How well do first-principles methods describe Chevrel-phase NdMo6Se8?

Band gap: calculated: PBEsol 0.00 eV | lab: 0 eV (Chevrel, a metal, no gap)
Lattice constant c: calculated: PBEsol 11.93 Å | lab: 11.93 Å (rhombohedral, hexagonal axes)
Lattice constant a: calculated: PBEsol 9.348 Å | lab: 9.47 Å (rhombohedral, hexagonal axes)